hydroxylated α-quartz SiO₂(0001) (9.7 geminal silanols/nm²), etch step (*O)2SiF2 + SF4(g) → (*O)SiF3 + *OSF3 (SF4 breaking the Si-O back bond), 1.44 nm² cell | HSE06-D3(BJ)//r²SCAN+rVV10 with a CCSD(T) cluster correction (remark: not checked against measurements) | energy change on adsorption of the intact reactant (negative if bound) -0.48 eV | E(product) − E(separated reactants) 1.58 eV
bilayer-stepped 4H-SiC(0001):H surface, reaction CH3(g) + H* → CH4(g) (abstraction by a radical) at a surface C atom at a step's edge, 2.62 nm² cell | RPBE//r²SCAN+rVV10 (remark: not checked against measurements) | energy of adsorption before reaction, with negative values for bound states 0.04 eV | E(separated products) − E(separated reactants) -0.41 eV | reaction energy ΔE, separated reactants → adsorbed products (before desorption) -0.33 eV | energy cost of desorbing the gaseous product from the surface -0.07 eV
clean α-MoO₃(010) surface, ligand transfer O* + SiF4 → O-SiF3* + F*, which hands F to a top Mo atom (originally bonded to 6 O), 1.29 nm² cell | ωB97M-V//r²SCAN+rVV10 (remark: not checked against measurements; the slab may be too thin) | energy of adsorption before the reaction step (negative if bound) -0.29 eV | E(product) − E(separated reactants) 0.71 eV
otherwise H-saturated Si(001)(2×1) containing rebonded SB steps, reaction SiCl2(g) → SiCl2* (addition to dangling bonds; the Si atom bridges the two sites) at two neighbouring rebonded atoms at a step's foot (bare Si and bare Si), 4.73 nm² cell | r²SCAN+rVV10 (remark: not checked against measurements; one of the step's bonds has already formed) | energy of adsorption before reaction, with negative values for bound states -1.87 eV
β-ZrF4(100), ligand transfer F* + AlCl2(CH3) → Cl* + AlFCl(CH3), which hands Cl to a top Zr atom (originally bonded to 6 F), 1.54 nm² cell | r²SCAN+rVV10 (remark: not checked against measurements) | energy of adsorption before the reaction step (negative if bound) -1.84 eV | energy of reaction between the separated reactants and the separated products 0.01 eV | reaction energy before product desorption, relative to the separated reactants -2.01 eV | desorption energy of the gaseous reaction product 2.03 eV
otherwise H-covered Ge(110), reaction SiH2Cl2(g) → SiH2Cl* + Cl* (dissociative adsorption) at two bonded surface atoms (bare Ge and bare Ge), 1.36 nm² cell | rev-vdW-DF2//r²SCAN+rVV10 (remark: not checked against measurements) | energy of adsorption before reaction, with negative values for bound states -0.31 eV | energy of the product relative to the separated reactants -1.22 eV
clean Si₀.₅Ge₀.₅(001)-(2×1) surface of a layer commensurate with the silicon lattice (−2.0% in-plane strain), reaction GeH4(g) → GeH3* + H* (dissociative adsorption) at the two atoms of one dimer (bare Ge and bare Ge), 2.36 nm² cell | RPBE//r²SCAN+rVV10 (remark: not checked against measurements; one random arrangement of the alloy) | energy of adsorption before reaction, with negative values for bound states 0.06 eV | energy of the product relative to the separated reactants -0.92 eV
LaF₃(0001), ligand transfer F* + TiCl4 → Cl* + TiFCl3, which hands Cl to a top La atom (originally bonded to 9 F), 1.33 nm² cell | r²SCAN+rVV10 (remark: not checked against measurements) | energy of adsorption before the reaction step (negative if bound) -1.31 eV